Ba2MgPuO6 (Fm-3m): theory against experiment

Formation energy
- calculated, r2SCAN meta-GGA: -3.04 eV/atom
- calculated, r2SCAN+U: -3.049 eV/atom
- experiment: -2995.8 kJ/mol, or -3.1049 eV/atom (formation enthalpy, single crystal, 298.15 K)